{"formula": "BaLaPd2Zn2", "sg": "#164", "xc": "DFT-r2SCAN", "absorption of a small sphere in water (400 to 700 nm) [μm²/μm³]": 28, "absorption of a small sphere in water (700 to 1350 nm) [μm²/μm³]": 5.3}
{"formula": "LaGaP", "sg": "C2/m", "xc": "r²SCAN+rVV10", "absorption of a small sphere in water (400 to 700 nm) [μm²/μm³]": 17, "absorption of a small sphere in water (700 to 1350 nm) [μm²/μm³]": 14}
{"formula": "MgIr2Si", "sg": "#123", "xc": "DFT-r2SCAN", "absorption of a small sphere in water (400 to 700 nm) [μm²/μm³]": 17, "absorption of a small sphere in water (700 to 1350 nm) [μm²/μm³]": 8.4}
{"formula": "Ca2PdPt3Ga4", "sg": "#115", "xc": "DFT-r2SCAN", "absorption of a small sphere in water (400 to 700 nm) [μm²/μm³]": 28, "absorption of a small sphere in water (700 to 1350 nm) [μm²/μm³]": 4.2}
{"formula": "HfTiTa14", "sg": "Cmmm", "xc": "DFT-r2SCAN", "absorption of a small sphere in water (400 to 700 nm) [μm²/μm³]": 20, "absorption of a small sphere in water (700 to 1350 nm) [μm²/μm³]": 3.1}
{"formula": "Au5In6", "sg": "#12", "xc": "DFT-r2SCAN", "absorption of a small sphere in water (400 to 700 nm) [μm²/μm³]": 10, "absorption of a small sphere in water (700 to 1350 nm) [μm²/μm³]": 2.0}
{"formula": "La4InAl3", "sg": "R-3m", "xc": "DFT-r2SCAN", "absorption of a small sphere in water (400 to 700 nm) [μm²/μm³]": 14, "absorption of a small sphere in water (700 to 1350 nm) [μm²/μm³]": 3.2}
{"formula": "Sc6Cu5Ge", "sg": "#71", "xc": "DFT-r2SCAN", "absorption of a small sphere in water (400 to 700 nm) [μm²/μm³]": 20, "absorption of a small sphere in water (700 to 1350 nm) [μm²/μm³]": 9.9}